Calculations on the band of the antisymmetric C-H stretch of CH3 bonded to Si (4 modes per cell) at the reacting site after the step O-H* + SiMe3(NC4H8) → O-SiMe2(NC4H8)* + CH4 on a-SiO₂ surface at a coverage of 4.1 OH/nm² (cell area 1.5 nm²) with rev-vdW-DF2 (remark: not checked against measurements; one small patch, and a learned potential made the glass; the product may have lower forms) yield an IR intensity per cell with the field normal to the surface of 11 km/mol.